Simulation summary

r²SCAN+rVV10, for the best-conducting or the mean polarisation gives In2MoS2 (space group P-6m2, no. 187) (wavelength: 633, thickness: 10) (remark: above a zero of ε1 at 2.59 eV that is too damped to count) a lowest plasmon resonance energy (max-conductivity or avg. polarization) of 9.20 eV.

r²SCAN+rVV10, for the best-conducting or the mean polarisation predicts that CsRh2Si2 (space group I4/mmm, no. 139) has a lowest plasmon resonance energy (max-conductivity or avg. polarization) of 19.58 eV.

r²SCAN, for the best-conducting or the mean polarisation gives Zr2AuH2 (space group I4/mmm, no. 139) (remark: above a zero of ε1 at 1.87 eV that is too damped to count) a lowest plasmon resonance energy (max-conductivity or avg. polarization) of 13.46 eV.

r²SCAN, for the best-conducting or the mean polarisation predicts that YNi2Si2 (space group I4/mmm, no. 139) (remark: above a zero of ε1 at 2.23 eV that is too damped to count) has a lowest plasmon resonance energy (max-conductivity or avg. polarization) of 16.80 eV.

r²SCAN, for the best-conducting or the mean polarisation predicts that TiOF (space group Pmmn) has a lowest plasmon resonance energy (max-conductivity or avg. polarization) of 2.71 eV.

PBE, for the best-conducting or the mean polarisation gives ScGaAl2 (space group P4/mmm, no. 123) (wavelength: 633, thickness: 10) a lowest plasmon resonance energy (max-conductivity or avg. polarization) of 14.52 eV.

r²SCAN+rVV10, for the best-conducting or the mean polarisation predicts that LiTcSn4 (space group I4/mcm) has a lowest plasmon resonance energy (max-conductivity or avg. polarization) of 15.50 eV.

r²SCAN, for the best-conducting or the mean polarisation gives Mg3V2Al18 (space group Fd-3m, no. 227) (remark: above a zero of ε1 at 0.50 eV that is too damped to count) a lowest plasmon resonance energy (max-conductivity or avg. polarization) of 16.15 eV.

r²SCAN, for the best-conducting or the mean polarisation gives Zr2Ag2Al (space group I4/mmm, no. 139) (remark: above a zero of ε1 at 1.00 eV that is too damped to count) a lowest plasmon resonance energy (max-conductivity or avg. polarization) of 12.87 eV.

r²SCAN, for the best-conducting or the mean polarisation predicts that SrZnIn (space group P63/mmc, no. 194) has a lowest plasmon resonance energy (max-conductivity or avg. polarization) of 10.98 eV.

r²SCAN, for the best-conducting or the mean polarisation gives Y2MgGe2 (space group P4/mbm, no. 127) a lowest plasmon resonance energy (max-conductivity or avg. polarization) of 14.90 eV.

PBEsol, for the best-conducting or the mean polarisation gives Li9Cu5Si5 (space group I-4) (wavelength: 532, thickness: 10) a lowest plasmon resonance energy (max-conductivity or avg. polarization) of 2.50 eV.

r²SCAN, for the best-conducting or the mean polarisation gives B2 CoGa (remark: above a zero of ε1 at 1.49 eV that is too damped to count) a lowest plasmon resonance energy (max-conductivity or avg. polarization) of 19.69 eV.

r²SCAN, for the best-conducting or the mean polarisation predicts that LiMgCdIn (space group F-43m, no. 216) has a lowest plasmon resonance energy (max-conductivity or avg. polarization) of 10.36 eV.

r²SCAN, for the best-conducting or the mean polarisation gives Y3CSb (space group Pm-3m, no. 221) (remark: above a zero of ε1 at 0.97 eV that is too damped to count) a lowest plasmon resonance energy (max-conductivity or avg. polarization) of 15.16 eV.

r²SCAN, for the best-conducting or the mean polarisation predicts that Li5Pt3Sb3 (space group I-4m2, no. 119) has a lowest plasmon resonance energy (max-conductivity or avg. polarization) of 2.47 eV.

r²SCAN+rVV10, for the best-conducting or the mean polarisation predicts that ThNiAsN (space group P4/nmm) has a lowest plasmon resonance energy (max-conductivity or avg. polarization) of 1.14 eV.

PBEsol, for the best-conducting or the mean polarisation gives CaCdPb2 (space group P4/mmm, no. 123) (wavelength: 633, thickness: 10) a lowest plasmon resonance energy (max-conductivity or avg. polarization) of 11.29 eV.

r²SCAN, for the best-conducting or the mean polarisation predicts that niobium indium carbide MAX phase has a lowest plasmon resonance energy (max-conductivity or avg. polarization) of 17.50 eV.

r²SCAN, for the best-conducting or the mean polarisation predicts that PdBi (space group P63/mmc, no. 194) has a lowest plasmon resonance energy (max-conductivity or avg. polarization) of 10.99 eV.

PBEsol, for the best-conducting or the mean polarisation gives Ti4Pt3 (space group P4/mmm, no. 123) (wavelength: 633, thickness: 10) a lowest plasmon resonance energy (max-conductivity or avg. polarization) of 12.10 eV.

r²SCAN, for the best-conducting or the mean polarisation gives Ca2Tl3In (space group P-3m1, no. 164) a lowest plasmon resonance energy (max-conductivity or avg. polarization) of 10.43 eV.

r²SCAN, for the best-conducting or the mean polarisation gives hexagonal Laves phase YOs2 a lowest plasmon resonance energy (max-conductivity or avg. polarization) of 15.61 eV.

r²SCAN+rVV10, for the best-conducting or the mean polarisation gives ordered Hf1.5Ti0.5NCl2 (space group P3m1, no. 156) a lowest plasmon resonance energy (max-conductivity or avg. polarization) of 22.42 eV.